DFT results

- orthorhombic Cu2SnP (No. 59): r2SCAN meta-GGA abs. cross section per particle volume (small sphere in water, 400–700 nm) 14 μm²/μm³, abs. cross section per particle volume (small sphere in water, 700–1350 nm) 2.7 μm²/μm³
- orthorhombic Zr3Zn2Ga (No. 65): r2SCAN meta-GGA abs. cross section per particle volume (small sphere in water, 400–700 nm) 14 μm²/μm³, abs. cross section per particle volume (small sphere in water, 700–1350 nm) 5.7 μm²/μm³